First-principles data

Calculations on an AlNi5Pt6(100) slab (space group C2/m, #12) (19.4 Å thick film) with HSE12 yield a magnetization M of 0.66 Bohr magnetons per atom.
Calculations on the (100) surface of MgMnP (space group P4/nmm) (3.7 Å film) with HSE06 yield a magnetization M of 1.33 Bohr magnetons per atom.
Calculations on a PtCo2Rh(100) slab (space group I-4m2, #119) (3.7 Å thick film) with HSE06 yield a magnetization M of 1.59 Bohr magnetons per atom.
Calculations on a CuCo5(11-20) slab (space group P-6m2, #187) (7.4 Å thick film) with HISS (remark: doubtful: the run may have ended in a false, metastable or unconverged electronic or spin state) yield a magnetization M of 1.62 Bohr magnetons per atom.
Calculations on an IrCs2OCl5(001) slab (space group Cmcm, #63) (8.6 Å thick film) with PBEsol yield a magnetization M of 0.22 Bohr magnetons per atom.
Calculations on NbRhCoGa (space group F-43m) with r²SCAN yield a magnetization M of 0.50 Bohr magnetons per atom.
With r²SCAN, we obtain for an AuCu3-type Sn3U(111) slab (7.9 Å thick film) (remark: not the ground state; doubtful) a magnetization M of 0.65 Bohr magnetons per atom.
With PBEsol, we obtain for the (10-10) surface of Mn3Rh2Pt (space group P-3m1) (7.4 Å film) a magnetization M of 2.07 Bohr magnetons per atom.
With PBEsol, we obtain for a VWO4(100) slab (space group Pmn21, #31) (5.6 Å thick film) a magnetization M of 0.29 Bohr magnetons per atom.
Calculations on a (110)-oriented film of CuCo4 (~12 Å thick ({210} of the parent cubic lattice), outermost Co replaced by Pt) with PBEsol yield a magnetization M of 1.19 Bohr magnetons per atom.
With HISS, we obtain for the (010) surface of Sr2CoReO6 (space group P21/c) (5.5 Å film) (remark: not the ground state) a magnetization M of 0.20 Bohr magnetons per atom.
Calculations on a FeSr2O3(010) slab (space group Immm, #71) (7.6 Å thick film) with r²SCAN yield a magnetization M of 0.67 Bohr magnetons per atom.
With PBEsol, we obtain for MgLa2FeSe3S3 (space group R3) a magnetization M of 0.17 Bohr magnetons per atom.
With PBEsol+SOC, we obtain for the (110) surface of L10 FeNi (space group P4/mmm) (3.5 Å film) a magnetization M of 1.78 Bohr magnetons per atom.
With r²SCAN, we obtain for a (110)-oriented film of CuTiZr (t ≈ 9 Å, outermost Cu atoms replaced with Li) a magnetization M of 0.40 Bohr magnetons per atom.
Calculations on an Ir2EuSi2(100) slab (space group I4/mmm, #139) (8.1 Å thick film) with r²SCAN yield a magnetization M of 1.36 Bohr magnetons per atom.